With HSE06+D3, we obtain for rhombohedral Sc2SiI2 (R-3m, rhombohedral) an enthalpy of formation of -1.18 eV atom⁻¹.
Calculations on hexagonal TmHf3B8 (P6/mmm, hexagonal) with r2SCAN meta-GGA yield a mass density of 10.68 g/cm3 and a total density of states (TDOS) at E_F of 0.133 per eV per atom.
With HSE06 hybrid DFT, we obtain for hexagonal RbBeP (P63/mmc, hexagonal) a calculated band gap of 1.54 eV.
Calculations on orthorhombic TlAlO2 (Ima2, orthorhombic) with HSE06 hybrid DFT yield a calculated band gap of 3.61 eV.
Calculations on 4H-SiC (P63mc) with r2SCAN+rVV10 yield an enthalpy of formation of -0.32 eV atom⁻¹. Measurements on it find a formation enthalpy of -66.6 kJ/mol (4H).
Calculations on the (120) surface plane of tetragonal GeO2 (germanium(IV) oxide) (I4/m, tetragonal) with r2SCAN meta-GGA yield a surface energy γ of 0.95 J m⁻².
Calculations on tetragonal In2GeAs (P-4m2, tetragonal) with r2SCAN meta-GGA yield a magnetic moment per atom of 0.00 μ_B/atom.
With r2SCAN+rVV10, we obtain for tetragonal CaPb4Te5 (I4/m, tetragonal) a G of 26 GPa and a modulus of elasticity of 65 GPa.
Calculations on the (01-14) trigonal Tl3InSb2Te2Se4 surface (P-3m1, trigonal) with r2SCAN meta-GGA yield a surface energy γ of 0.21 J m⁻².
Calculations on Y3ScSi4O14 (P2) (temperature: 300) with r2SCAN meta-GGA yield a r2SCAN-BTE phonon thermal conductivity at room temperature, maximised over all directions of 7.70 W/(m·K), a direction-averaged phonon thermal conductivity of the isotopically pure crystal at room temperature from the Boltzmann transport equation with r2SCAN of 6.45 W/(m·K), a Γ_4ph/Γ_total of heat-carrying phonons at room temperature (r2SCAN, BTE) of 9.7 %, a phonon mean free path at which the normalized cumulative κ_L reaches 0.5 (BTE with r2SCAN, T = 300 K) of 51.8 nm, an aa component of the lattice thermal conductivity tensor at room temperature (BTE with r2SCAN force constants) of 7.61 W/(m·K) and a BTE-calculated b-direction phonon thermal conductivity κ_ph at room temperature in r2SCAN of 4.72 W/(m·K).
Calculations on cubic Mo4SiO8 (F-43m, cubic) with r2SCANh yield a high-frequency dielectric constant of 6.06, a frequency of the softest optical mode at the Brillouin-zone center of 149 cm-1 and a top of the phonon spectrum at Γ with the LO–TO correction applied of 836 cm-1.
With PBE0, we obtain for orthorhombic ordered K0.5Na0.5MgHF2 (Immm, orthorhombic) a magnetic moment per atom of 0.00 μ_B/atom.